| Crystal | Theory | Result |
|---|---|---|
| exchange reaction Mo(C2H5)Cl3(g) + Zn(C2H5)2(g) → Mo(C2H5)2Cl2(g) + Zn(C2H5)Cl(g) | ωB97X-D3(BJ) | entropy change from separated reactants to the triplet-path TS at 298 K and 1 bar -214.9 J/(mol K); ZPE term in the triplet-channel enthalpy barrier referenced to infinitely separated reactants 3.1 kJ mol⁻¹ |
| the gas-phase protolysis GeH3I + HI → GeH2I2 + H2 | ωB97X-D3(BJ) | entropy of the singlet transition state relative to the separated reactants at 298 K and 1 bar -131.3 J/(mol K); ΔE_ZPE (singlet TS minus separated reactants) 3.3 kJ mol⁻¹ |
| gas-phase abstraction Ta((CH3)3CN)(N(CH3)2)3 + OH → Ta(CH3C(CH2)(CH3)N)(N(CH3)2)3 + H2O | ωB97X-D3(BJ) | activation entropy at 298 K and 1 bar relative to the separated reactants on the doublet surface -140.9 J/(mol K); ZPE correction to the doublet barrier height measured from the isolated reactants -4.3 kJ mol⁻¹ |
| the gas-phase ligand exchange SiF4 + SiCl(CH3)3 → SiClF3 + SiF(CH3)3 | ωB97X-D3(BJ) | entropy of the singlet transition state relative to the separated reactants at 298 K and 1 bar -159.8 J/(mol K); ΔE_ZPE (singlet TS minus separated reactants) 2.6 kJ mol⁻¹ |
| gas-phase formation of RuO(OH)3F and HF from RuO(OH)2F2 and H2O by protonolysis | ωB97X-D3(BJ) | entropy of the singlet transition state relative to the separated reactants at 298 K and 1 bar -159.0 J/(mol K); ΔE_ZPE (singlet TS minus separated reactants) 2.1 kJ mol⁻¹ |